{"compound": "tetragonal BaLa2PtO5", "space_group": "P4/mbm, No. 127", "system": "antisite barium on the lanthanum sublattice", "method": "r2SCAN with HSE06 band edges", "remark": "further charges may be stable", "unpaired electrons (charge 0)": 1, "unpaired electrons (charge -1)": 0.00}
{"compound": "tetragonal Ti3B2(100) surface", "space_group": "P4/mbm, No. 127", "system": "top layer Ti, then B", "method": "r2SCAN", "work function [eV]": 3.61}
{"compound": "ZrBi", "space_group": "Cmcm", "system": "(021) surface, ending in Bi over Zr and Zr", "method": "r2SCAN", "outer atoms move out from slab middle (Bi) [Å]": 0.04}
{"compound": "wollastonite-2M (calcium metasilicate)", "system": "carbon replacing oxygen, 4e site (0.27, 0.12, 0.39)", "method": "r2SCAN with HSE06 band edges", "unpaired electrons (charge +4)": 0.00, "unpaired electrons (charge +3)": 1, "unpaired electrons (charge +2)": 0.00, "unpaired electrons (charge +1)": 1, "unpaired electrons (charge 0)": 2, "unpaired electrons (charge -1)": 1}
{"compound": "rhombohedral InGeTe3(10-17) surface", "space_group": "R-3, No. 148", "system": "top layer Te, then Te (out of GeTe), Ge (out of GeTe), In, Te and Te", "method": "r2SCAN+rVV10", "outer atoms move out from slab middle (Te) [Å]": -0.15}
{"compound": "4H-aluminum nitride", "space_group": "P6_3mc, No. 186", "system": "titanium replacing aluminum, Wyckoff site 2a, x = 0, y = 0, z = 0", "method": "r2SCAN with HSE06 band edges", "zero phonon line (hole capture at charge 0) [eV]": 4.01, "relaxation energy (hole capture at charge 0) [eV]": 0.84, "mean phonon energy (hole capture at charge 0) [meV]": 82, "lower bound on the Huang Rhys factor (hole capture at charge 0)": 10.3, "classical barrier to nonradiative capture (hole capture at charge 0) [eV]": 2.98, "emission peak if radiative (hole capture at charge 0) [eV]": 3.17}
{"compound": "Cu2Hg0.5Co0.5SnS4", "space_group": "I-42m, No. 121", "system": "configurationally random alloy", "method": "r2SCAN", "formation energy [eV per atom]": -0.42}
{"compound": "orthorhombic Zr2Ga3(010) surface", "space_group": "Fdd2, No. 43", "system": "top layer Zr, then Ga", "method": "r2SCAN", "work function [eV]": 3.08}
{"compound": "NiPtTe4", "space_group": "P2/m", "method": "r2SCAN+rVV10", "computed layer band gap [eV]": 0.00}
{"compound": "monoclinic Ba3Sn2P4", "space_group": "P2_1/c, No. 14", "system": "silicon replacing phosphorus, 4e position (0.47, 0.07, 0.28), grown under conditions most conducive to this defect", "method": "r2SCAN+rVV10 with HSE06 band edges", "remark": "further charges may be stable", "formation energy with Fermi level at valence band top (charge 0) [eV]": 1.73, "formation energy with Fermi level at valence band top (charge -1) [eV]": 2.34}
{"compound": "orthorhombic MoOF2", "space_group": "Immm, No. 71", "method": "r2SCAN+U+rVV10", "exfoliation energy [meV/Å²]": 21.4, "exfoliation energy [meV/atom]": 66, "layer states at Fermi level [per eV per atom]": 0.10, "layer work function [eV]": 5.70}
{"compound": "Sc5BSe4", "space_group": "I4/m", "system": "(001) surface, ending in Sc5BSe4 over Sc5BSe4", "method": "r2SCAN", "surface energy [J/m²]": 0.60}
{"compound": "tetragonal TaNbMn2(102) surface", "space_group": "P4/mmm, No. 123", "system": "top layer TaNbMn2, then TaNbMn2", "method": "r2SCAN", "tensile surface stress averaged over directions [N/m]": 3.8}
{"compound": "silicon (Si)", "system": "sulfur-nickel pair (S_Si–Ni_i)", "method": "r2SCAN", "binding energy (positive if they attract) (S_Si(+2) + Ni_i(0) → S_Si–Ni_i(+2)) [eV]": 0.12, "binding energy (positive if they attract) (S_Si(+1) + Ni_i(0) → S_Si–Ni_i(+1)) [eV]": 0.17, "binding energy (positive if they attract) (S_Si(0) + Ni_i(0) → S_Si–Ni_i(0)) [eV]": 0.44}
{"compound": "β-gallium oxide", "system": "zinc-zirconium pair (Zn_Ga–Zr_Ga)", "method": "r2SCAN", "transition level above valence band (+1/0) [eV]": 0.00}
{"compound": "orthorhombic sodium tetrabromogallate (NaGaBr4)", "space_group": "Pnma, No. 62", "system": "(100)-oriented surface, top layer 2 Br, then Na, from the bulk band edges", "method": "HSE06", "electron affinity [eV]": 2.90}
{"compound": "YBiOSe2", "space_group": "P4/nmm", "method": "r2SCAN+rVV10", "layer thickness between outermost nuclei [Å]": 11.90, "layer strain when freed [%]": -0.4, "layer spacing in the crystal [Å]": 14.66, "shortest contact between layers [Å]": 3.50}
{"compound": "monoclinic MnTaS4", "space_group": "C2/m, No. 12", "method": "r2SCAN+rVV10", "net magnetic moment [μB per atom]": 0.64}
{"compound": "La4Zr3O12", "space_group": "P1", "system": "interstitial O, in the growth that favours it most", "method": "r2SCAN with HSE06 band edges", "remark": "further charges may be stable", "formation energy with Fermi level at valence band top (charge 0) [eV]": 1.68, "formation energy with Fermi level at valence band top (charge -2) [eV]": 4.54}
{"compound": "tetragonal SrAgSF(101) surface", "space_group": "P4/nmm, No. 129", "system": "top layer Sr, then AgF, from the bulk band edges", "method": "r2SCAN", "ionization potential [eV]": 3.48}
{"compound": "orthorhombic YAuAl(001) surface", "space_group": "Pnma, No. 62", "system": "top layer Al, then Au", "method": "r2SCAN", "outer atoms move out from slab middle (Al) [Å]": 0.00}
{"compound": "Nb2CBi2", "space_group": "R-3m", "method": "r2SCAN+rVV10", "exfoliation energy [meV/Å²]": 25.7, "exfoliation energy [meV/atom]": 49, "exfoliation energy from a better stacking [meV/Å²]": 28.3, "layer states at Fermi level [per eV per atom]": 0.48, "layer work function [eV]": 4.15}
{"compound": "Pb2CdO2I2", "space_group": "C2/m", "method": "r2SCAN+rVV10", "layer thickness between outermost nuclei [Å]": 4.50, "layer spacing in the crystal [Å]": 7.06, "shortest contact between layers [Å]": 3.91}
{"compound": "ZnAs", "space_group": "Pbca", "system": "Se on As's site, in the growth that favours it most", "method": "r2SCAN with HSE06 band edges", "formation energy with Fermi level at valence band top (charge +1) [eV]": 0.89, "formation energy with Fermi level at valence band top (charge 0) [eV]": 1.69, "formation energy with Fermi level at valence band top (charge -1) [eV]": 2.21}
{"compound": "CuZn2AlS4", "space_group": "I-42m", "system": "Zn on Al's site", "method": "r2SCAN with HSE06 band edges", "remark": "further charges may be stable", "transition level above valence band (0/-1) [eV]": 0.55, "transition level below conduction band (0/-1) [eV]": 2.54}
{"compound": "tetragonal HgZnS2(112) surface", "space_group": "P-4m2, No. 115", "system": "top layer S, then HgZn", "method": "r2SCAN", "tensile surface stress averaged over directions [N/m]": 0.1}
{"compound": "sulvanite-type copper tantalum sulfide", "space_group": "P-43m, No. 215", "system": "tantalum interstitial", "method": "r2SCAN with HSE06 band edges", "unpaired electrons (charge +3)": 0.00, "unpaired electrons (charge +2)": 1, "unpaired electrons (charge +1)": 0.00, "unpaired electrons (charge 0)": 1}
{"compound": "Y4As2TeSe", "space_group": "P2/m", "system": "(001) surface, ending in half a plane of TeSe over 2 Y", "method": "r2SCAN+rVV10", "outer atoms move out from slab middle (Se) [Å]": -0.23, "outer atoms move out from slab middle (Te) [Å]": 0.11}
{"compound": "RhBi3", "space_group": "Pnma", "system": "(101) surface, ending in Bi over Bi, Bi and Bi", "method": "r2SCAN+rVV10", "outer atoms move out from slab middle (Bi) [Å]": -0.01}
{"compound": "cubic Y2O3", "space_group": "Ia-3", "system": "N on O's site next to a vacancy of O", "method": "r2SCAN", "transition level above valence band (+4/+2) [eV]": 0.60, "transition level above valence band (+2/+1) [eV]": 0.95, "transition level above valence band (+1/0) [eV]": 2.76, "transition level above valence band (0/-1) [eV]": 3.84, "transition level above valence band (-1/-2) [eV]": 4.77}
{"compound": "V3Si0.75Ir0.25", "space_group": "Pm-3n, No. 223", "system": "configurationally random alloy", "method": "r2SCAN", "volume [Å³ per atom]": 12.9}
{"compound": "monoclinic LaY3O6(001) surface", "space_group": "C2, No. 5", "system": "top layer YO3, then 2 Y, from the bulk band edges", "method": "r2SCAN", "ionization potential [eV]": 5.04}